When an O vacancy with added H near the interface of Al2O3 on GaN(0001) (4.8 Å into the amorphous Al2O3 from interface 1, the Ga face, (0001), of GaN against Al2O3) is calculated with HISS (remark: one site in one model; one charge is only metastable; the glass itself may hold the carrier; the same calculation in HSE06 missed its lab check), the transition level above valence band of GaN (+1/0) is 4.38 eV.

We ran TASK on an N dangling bond (backed by three Ga) with S in place of the N near the interface of SiO2 on the polar faces of GaN (1.1 Å into the GaN from interface 2, the N face, (000-1), of GaN against SiO2) (remark: one site in one model; one charge is only metastable; the same calculation in HSE06 missed its lab check) and found that its transition level above valence band of GaN (+1/0) is -0.14 eV.